Calculated properties

Q: What does hybrid DFT (HSE06) give for Ga4AlAs5 in I-4?
A: The calculated E$_g$ (direct) is 1.75 eV.
As measured, Al0.2Ga0.8As (alloy, F-43m) has a band gap of 1.76 eV (film, low temperature, -400 mV bias, photocurrent onset).

Task: estimate the DFT-PBE result for the (100) surface plane of rock salt ThN in No. 225.
Answer: γ$_{surf}$ 1.15 J m-2

Task: estimate the DFT code (PBEsol) result for Si: silicon with 2 B, 1 F and 1 H added, and 1 Si removed, in charge state −1, structure e5d2c8.
Answer: total energy change from the initial state -0.93 eV

Q: What does DFT (r2SCAN) give for CaY$_2$CF$_4$ in No. 160?
A: The cell volume per atom is 15.5 Å3/atom.

Q: What does DFT (r2SCAN) give for HoThAl4 in I-4m2?
A: The cell volume per atom is 23.0 Å3/atom.

Task: estimate the r2SCAN+rVV10 result for YBiSnTe4 in P21/m.
Answer: energy of exfoliation 26.1 meV/Å² and E$_{exf}$ (no vdW term) 11.7 meV/Å²

Q: What does hybrid DFT (HSE06) give for KAlF$_4$ in No. 127?
A: The calculated energy gap is 9.55 eV.

Task: estimate the VASP (PBEsol) result for GaAs, doped with 10^17.4 cm⁻³ Zn, grown at 520 °C with anion share 0.5 (remark: in holes, at the solubility limit).
Answer: log10 of the doping limit per cubic centimeter 20.31

Q: What does r2SCAN+rVV10 give for KHS in No. 87?
A: The mass per unit volume is 2.01 g cm⁻³, the E$_{hull}$ (compound itself excluded from the hull) is 10 meV atom⁻¹ and the cohesive energy is 3.02 eV atom⁻¹.
In the lab, KHS (B22, R-3m) shows a density of 1.71 g/cm³.

Q: What does DFT-PBE give for a surface with H-Si-S-Si-Br dimer units?
A: The destabilization energy from strain and crowding is 0.39 eV per dimer and the ionization energy is 5.52 eV.

Q: What does DFT (r2SCAN) give for BeGa$_2$O$_4$ in No. 122?
A: The mass per unit volume is 5.02 g cm⁻³, the E$_{hull}$ (compound itself excluded from the hull) is 43 meV atom⁻¹ and the cohesive energy is 5.28 eV atom⁻¹.

Q: What does HSE (25% exact exchange in Si, 33% in Ge) defect energies with mass action give for germanium containing 10^19.9 gallium atoms per cm³ and grown at 900 °C?
A: The log10 of the hole concentration in cm⁻³ is 19.90 and the supersaturation Δμ is -0.566 eV.

Q: What does DFT (r2SCAN) give for ScMo$_6$S$_8$ in No. 148?
A: The E$_{hull}$ (compound itself excluded from the hull) is 29 meV atom⁻¹ and the density of states at the Fermi level is 0.32 per eV per atom.

Task: estimate the DFT-PBE result for the (211) surface of B2 YRh in Pm-3m.
Answer: WF 3.11 eV

Task: estimate the DFT (r2SCAN) result for the (0001) surface plane of V$_2$Au$_4$Al$_2$C in No. 164.
Answer: WF 5.25 eV

Task: estimate the DFT (r2SCAN) result for the (001) surface plane of BaLaPr$_2$Ni$_4$ in No. 11 (spin polarization neglected).
Answer: WF 2.08 eV